Computed values

With r2SCAN, we obtain for Au<sub>3</sub>Rh<sub>2</sub>Hf<sub>3</sub> [P-62m] an Au-site V<sub>zz</sub> of 31.2 ×10²¹ V/m², an Au-site field-gradient asymmetry parameter of 0.21, a magnitude of C<sub>Q</sub>(Au) of 412 MHz and a position of the highest-frequency peak in the gold NQR spectrum of 208 MHz.

With r²SCAN+rVV10 with HSE06 band edges, we obtain for 1L-BiOI contacted by RuO<sub>2</sub>(110) (remark: this method failed a lab check: a barrier's change between two contacts, against spectra) an electron injection barrier of 0.192 eV.

Calculations on electrons in Cs3B6H12S4Br [P63mc] with r²SCAN + SOC yield a maximum power factor per unit relaxation time (PF/τ) at room temperature of 20 ×10¹⁰ W/(m K² s), a maximum power factor per unit relaxation time (PF/τ) at 600 K of 31 ×10¹⁰ W/(m K² s) and a maximum power factor per unit relaxation time (PF/τ) at 900 K of 33 ×10¹⁰ W/(m K² s).

With r²SCAN with HSE06 band edges, we obtain for the Sn<sub>Bi</sub> defect in Ta<sub>7</sub>BiO<sub>19</sub> [P-6c2] (in the growth regime where the defect forms most readily) a defect formation energy E^f for a mid-gap Fermi level of 0.60 eV.

Calculations on the Cl<sub>O</sub> defect in β-bismuth niobate (most favourable growth environment for this defect, position 2i, (x, y, z) = (0.49, 0.1, 0.32)) with r²SCAN with HSE06 band edges (remark: further charges may be stable) yield a defect formation energy E^f for a mid-gap Fermi level of 1.04 eV.

With r2SCAN, we obtain for Zn<sub>2</sub>Mg<sub>3</sub>Ba<sub>2</sub> [C2/m] a DOS at E<sub>F</sub> of 0.65 per eV per atom and an unenhanced Sommerfeld coefficient γ of 10.71 mJ/(mol K²).

With r2SCAN, we obtain for Sr2Au6Si [Fm-3m] an Au-site V<sub>zz</sub> of -17.7 ×10²¹ V/m², an Au-site field-gradient asymmetry parameter of 0.00, a magnitude of C<sub>Q</sub>(Au) of 234 MHz and a position of the highest-frequency peak in the gold NQR spectrum of 117 MHz.

With DD-RSH-CAM, we obtain for the Zr<sub>Sc</sub> defect in TiSc<sub>2</sub>CaO<sub>6</sub> [R3] (3a site at (0, 0, 0.22)) (remark: further charges may be stable) a transition level ε(+1/0) measured down from the CBM of 1.92 eV.

With HSE06 + SOC, we obtain for valence-band holes in HgAg<sub>2</sub>GeO<sub>4</sub> [Fmm2] a Seebeck coefficient S at T = 900 K and doping concentration 1e+18 cm⁻³ of -366 μV K⁻¹, a Seebeck coefficient S at T = 900 K and doping concentration 1e+19 cm⁻³ of 381 μV K⁻¹, a Seebeck coefficient S at T = 900 K and doping concentration 1e+20 cm⁻³ of 427 μV K⁻¹ and a Seebeck coefficient S at T = 900 K and doping concentration 1e+21 cm⁻³ of 235 μV K⁻¹.

With r²SCAN+rVV10, we obtain for Bi<sub>3</sub>IrBa [Pmn2<sub>1</sub>] an Ir-site V<sub>zz</sub> of -8.55 ×10²¹ V/m², an Ir-site field-gradient asymmetry parameter of 0.83, a magnitude of C<sub>Q</sub>(Ir) of 169 MHz and a position of the highest-frequency peak in the iridium NQR spectrum of 93.6 MHz.

Calculations on a neutral Bi vacancy in Ag3BiSe4 [C2/m] (Bi-rich) with r2SCAN (remark: ends as Ag on Bi's site beside a vacancy of Ag) yield a ΔE<sub>f</sub> of 1.83 eV.

With r²SCAN with HSE06 band edges, we obtain for the Co<sub>Mg</sub> defect in cubic double perovskite barium magnesium tungstate (remark: further charges may be stable) a transition level ε(0/−1) measured down from the CBM of 0.76 eV.

Calculations on the Si<sub>V</sub> defect in maricite-type VMgAgO<sub>4</sub> (in equilibrium with the host's decomposition products) with r²SCAN with HSE06 band edges (remark: further charges may be stable) yield a defect formation energy E^f for a mid-gap Fermi level of 0.39 eV.

With r2SCAN, we obtain for In<sub>3</sub>Co<sub>2</sub>Y<sub>3</sub> [C2/m] an antiferromagnetic transition temperature of 193 K.

With r²SCAN + SOC, we obtain for Ni<sub>5</sub>Co<sub>5</sub>La<sub>2</sub> [Pmmm] a magnetocrystalline anisotropy K of 0.43 MJ/m³, a MAE of 0.046 meV per magnetic atom, an anisotropy field of 1.6 T, a magnetic hardness parameter κ of 1.10 and an upper limit of the energy product of 88 kJ/m³.

Calculations on the 197Au Mössbauer spectrum of CuAu2Zn6 [Immm] with r2SCAN yield an electric quadrupole splitting at the gold nucleus of 1.86 mm/s, an Au-site V<sub>zz</sub> of 16.9 ×10²¹ V/m² and an Au-site field-gradient asymmetry parameter of 0.47.